LiBiO2 (space group P4mm); r²SCAN+rVV10; formation energy from the elements -1.6 eV per atom
BaCuScSe3 (space group Cmcm); DFT-HSE06; formation energy from the elements -1.7 eV per atom
CuMgMn3Ti3O12 (space group P1); DFT-r2SCAN; formation energy from the elements -2.6 eV per atom
TlInO2F2 (space group F222); DFT-r2SCAN; formation energy from the elements -1.8 eV per atom
Tl3TaS4 (space group I-43m); optB86b-vdW; formation energy from the elements -0.7 eV per atom
MnFeO4 (space group P312); DFT-r2SCAN; formation energy from the elements -1.7 eV per atom
MoMn3N (space group Pm-3m); DFT-r2SCAN; formation energy from the elements -0.1 eV per atom
LiZn(CO3)(OH) (space group Pmn21); DFT-HSE06; formation energy from the elements -1.6 eV per atom